crystal & symmetry & system & method & remark & surface energy [J/m²] \\
\hline
Cd3Hg2S2Te3(11-20) slab & R3m, rhombohedral & 6.6 Å thin film & vdW-DF2 & doubtful: it includes the strain energy of another functional's geometry & 0.3 \\